{"formula": "In dangling-bond defect (two In–P back bonds, one In–O) in the interfacial region of Al2O3 on In-terminated InP(001)", "case": "0.4 Å into the InP from interface 2, the lower cation-terminated (001) face of InP against Al2O3, total charge 0, reaction: In-H + H′2 → In-H′ + HH′", "xc": "DFT-r2SCAN", "remark": "one path at one site in one model; not checked against measurements", "E_IS − [E(neutral passivated site) + E(H2, gas)] [eV]": 0.07, "energy of the transition state with respect to a lone neutral passivated site and a free H2 molecule [eV]": 0.71}
{"formula": "O dangling bond (backed by one Al and one H) near the interface of amorphous Al2O3 on monolayer WSe2", "case": "0.9 Å into the amorphous Al2O3 from interface 2, total charge 0, reaction: O-H + H′2 → O-H′ + HH′", "xc": "HSE06+D3(BJ)", "remark": "one path at one site in one model; an end point may not be fully relaxed; not checked against measurements", "E_IS − [E(neutral passivated site) + E(H2, gas)] [eV]": 0.30, "FS energy vs. lone neutral passivated center and H2(g) [eV]": 0.30}